compound; system; theory; remark; result
gas-phase reaction WOCl2 → WOCl + Cl; -; ωB97M-V//PBE0-D3(BJ); a ground state's spin is unsure; enthalpy of reaction at 298 K 451.6 kJ mol⁻¹
the gas-phase reaction Ta(NMe2)5 + SiH4 → TaH(NMe2)4 + SiH3(NMe2); -; PBE0-D3(BJ); not checked against measurements; "enthalpy of reaction at 298 K 18.6 kJ mol⁻¹; reaction entropy change at 298 K, 1 bar 57 J/(mol K)"
gas-phase reaction MoO2Cl → MoO2 + Cl; -; r2SCAN+rVV10//PBE0-D3(BJ); -; enthalpy of reaction at 298 K 453.3 kJ mol⁻¹
the gas-phase reaction HfCpCl3 + Si(OH)(NH2)3 → Hf(OSi(NH2)3)Cl3 + CpH; "second reactant: a molecular model of a silanol on nitride; surface modeled: silicon nitride"; ωB97M-V//ωB97X-D3(BJ); "not checked against measurements; the new group bends back onto the metal, which a surface may not allow"; "ΔH_rxn at 298 K -26.7 kJ mol⁻¹; reaction free energy ΔG at 100 °C and 1 bar -19.8 kJ mol⁻¹; reaction free energy ΔG at 200 °C and 1 bar -17.2 kJ mol⁻¹; reaction free energy ΔG at 300 °C and 1 bar -14.4 kJ mol⁻¹; reaction free energy ΔG at 400 °C and 1 bar -11.5 kJ mol⁻¹"
gas-phase reaction Al(CH3CH(CH2)CH3)2Cp → AlH(CH3CH(CH2)CH3)Cp + CH3C(CH2)CH3; -; PBE0-D3(BJ); the same calculation in ωB97M-V missed its lab check; "enthalpy of reaction at 298 K 111.1 kJ mol⁻¹; ΔS at 298 K and 1 bar 180 J/(mol K)"
oxo-transfer reaction MoOCl4 + CO → MoCl4 + CO2 in the gas phase; -; PBE0-D3(BJ)//ωB97X-D3(BJ); the same calculation in ωB97M-V missed its lab check on transition metals' reaction enthalpies; ΔH_rxn at 298 K -124.9 kJ mol⁻¹
gas-phase reaction PH2(SMe) → PH + MeSH; -; ωB97M(2)//PBE0-D3(BJ); not checked against measurements; enthalpy of reaction at 298 K 229.8 kJ mol⁻¹
gas-phase reaction BMe2(NEt2) → BMe2(NHEt) + C2H4; -; ωB97M(2)//PBE0-D3(BJ); not checked against measurements; enthalpy of reaction at 298 K 75.7 kJ mol⁻¹
gas-phase reaction ZrCl3(NHEt) → ZrCl3(NH2) + C2H4; -; CCSD(T)//PBE0-D3(BJ); not checked against measurements; enthalpy of reaction at 298 K 74.5 kJ mol⁻¹
gas-phase reaction Ge(iPr)4 → GeH(iPr)3 + propene; -; CCSD(T)//PBE0-D3(BJ); not checked against measurements; enthalpy of reaction at 298 K 96.3 kJ mol⁻¹
gas-phase reaction AlH2(MeCp) → AlH + MeCpH; MeCpH: 1-methylcyclopentadiene; RPBE//PBE0-D3(BJ); not checked against measurements; enthalpy of reaction at 298 K 171.4 kJ mol⁻¹
gas-phase reaction SiCl3(CH2CH2CH3) + SiH3NHSiH3 → SiCl2(N(SiH3)2)(CH2CH2CH3) + HCl; "second reactant: a molecular model of an imide bridge; surface modeled: silicon nitride"; PBE0-D3(BJ)//ωB97X-D3(BJ); not checked against measurements; ΔH_rxn at 298 K 14.8 kJ mol⁻¹
the gas-phase reaction PhMe → cyclo[C(CH2)CHCHCHCHCH] + H; -; r2SCAN+rVV10//PBE0-D3(BJ); -; enthalpy of reaction at 298 K 352.1 kJ mol⁻¹
gas-phase reaction CH2CHCHCCCH2 → CH2CCCHCCH + H2; -; rev-vdW-DF2//PBE0-D3(BJ); not checked against measurements; enthalpy of reaction at 298 K 183.2 kJ mol⁻¹
gas-phase reaction Ru(tmm)(CO)2 + Si(CH3)(OSiH3)3 → Ru(Si(OSiH3)3)(CH3)(tmm)(CO)2; "second reactant: a molecular model of a methyl; surface modeled: a low-k organosilicate; tmm: trimethylenemethane"; PW6B95-D3(BJ)//ωB97X-D3(BJ); "not checked against measurements; the pair has a much lower bound form, so the molecule may stay on the site instead"; ΔH_rxn at 298 K -4.1 kJ mol⁻¹
gas-phase reaction SiCl3OCH(CH2N(CH3)2)(CH3) → CH3N(CH3)CH2CHCH2 + SiCl3OH; -; CCSD(T)//PBE0-D3(BJ); not checked against measurements; enthalpy of reaction at 298 K 73.5 kJ mol⁻¹
gas-phase reaction Co(acac)2 + H2O → Co(OH)(acac) + Hacac; acac: acetylacetonato; PBE0-D3(BJ); not checked against measurements; "enthalpy of reaction at 298 K 117.8 kJ mol⁻¹; reaction entropy change at 298 K, 1 bar 66 J/(mol K)"
the gas-phase reaction Zr(N(CH3)2)3Cp → ZrH(N(CH3)2)2Cp + CH3NCH2; -; r2SCAN-D4//PBE0-D3(BJ); not checked against measurements; enthalpy of reaction at 298 K 183.6 kJ mol⁻¹
gas-phase reaction InH2(OEt) → InH2(OH) + C2H4; -; ωB97M(2)//PBE0-D3(BJ); not checked against measurements; enthalpy of reaction at 298 K 53.0 kJ mol⁻¹
gas-phase reaction Pt(CH3)2(CO)2 → Pt(CH3)(CO)2 + CH3; -; r2SCAN-D4//PBE0-D3(BJ); not checked against measurements; enthalpy of reaction at 298 K 244.7 kJ mol⁻¹
gas-phase reaction ZnMe(NEt2) → ZnMe(NHEt) + C2H4; -; ωB97M(2)//PBE0-D3(BJ); not checked against measurements; enthalpy of reaction at 298 K 85.2 kJ mol⁻¹
gas-phase ligand exchange AlH(CH3)2 + AlH(CH3)2 → AlH2(CH3) + Al(CH3)3; -; PBE0-D3(BJ)//ωB97X-D3(BJ); not checked against measurements; ΔH_rxn at 298 K 0.7 kJ mol⁻¹
gas-phase reaction Zr(vinyl)4 → ZrH(vinyl)3 + C2H2; -; PBE0-D3(BJ); not checked against measurements; "enthalpy of reaction at 298 K 186.6 kJ mol⁻¹; reaction entropy change at 298 K, 1 bar 119 J/(mol K)"
the gas-phase abstraction TiBr4 + SiH3 → TiBr3 + SiH3Br; -; ωB97M-V//ωB97X-D3(BJ); this method missed its lab check on transition metals' reaction enthalpies; "ΔH_rxn at 298 K -116.3 kJ mol⁻¹; reaction free energy ΔG at 100 °C and 1 bar -124.2 kJ mol⁻¹; reaction free energy ΔG at 200 °C and 1 bar -126.5 kJ mol⁻¹; reaction free energy ΔG at 300 °C and 1 bar -128.7 kJ mol⁻¹; reaction free energy ΔG at 400 °C and 1 bar -131.0 kJ mol⁻¹"
gas-phase reaction of IrCl(CO)2 with H2 giving the oxidative-addition product IrH2Cl(CO)2; -; r2SCAN-D4//ωB97X-D3(BJ); the same calculation in ωB97M-V missed its lab check on transition metals' reaction enthalpies; ΔH_rxn at 298 K -59.8 kJ mol⁻¹
exchange reaction MoBr4(g) + AlH3(g) → MoHBr3(g) + AlH2Br(g); -; r2SCAN-D4//ωB97X-D3(BJ); not checked against measurements; ΔH_rxn at 298 K -39.5 kJ mol⁻¹
gas-phase reaction Al(acac)(CH3)2 → Al(CH3)2 + acac; acac: acetylacetonate; ωB97M-V//PBE0-D3(BJ); not checked against measurements; enthalpy of reaction at 298 K 582.3 kJ mol⁻¹
bimolecular gas-phase abstraction step H + NbI5 → NbI4 + HI; -; PW6B95-D3(BJ)//ωB97X-D3(BJ); the same calculation in ωB97M-V missed its lab check on transition metals' reaction enthalpies; ΔH_rxn at 298 K -160.2 kJ mol⁻¹
gas-phase reaction Sn(tBu)(NMe2)3 + NH3 → Sn(NH2)(NMe2)3 + isobutane; -; ωB97M(2)//PBE0-D3(BJ); not checked against measurements; enthalpy of reaction at 298 K -27.1 kJ mol⁻¹
gas-phase reaction MoOF4 + Si(CH3)(OSiH3)3 → Mo(OSi(OSiH3)3)(CH3)F4; "second reactant: a molecular model of a methyl; surface modeled: a low-k organosilicate"; PBE0-D3(BJ)//ωB97X-D3(BJ); not checked against measurements; ΔH_rxn at 298 K 20.5 kJ mol⁻¹
gas-phase silylation Rh(cod)Cp + SiH4 → Rh(SiH3)(cod) + CpH; cod: 1,5-cyclooctadiene; ωB97M-V//ωB97X-D3(BJ); not checked against measurements; "ΔH_rxn at 298 K 174.6 kJ mol⁻¹; reaction free energy ΔG at 100 °C and 1 bar 155.7 kJ mol⁻¹; reaction free energy ΔG at 200 °C and 1 bar 150.4 kJ mol⁻¹; reaction free energy ΔG at 300 °C and 1 bar 145.1 kJ mol⁻¹; reaction free energy ΔG at 400 °C and 1 bar 139.8 kJ mol⁻¹"
gas-phase reaction In(nBu)Cl2 → InHCl2 + C4H8; C4H8: 1-butene; r2SCAN-D4//PBE0-D3(BJ); not checked against measurements; enthalpy of reaction at 298 K 113.3 kJ mol⁻¹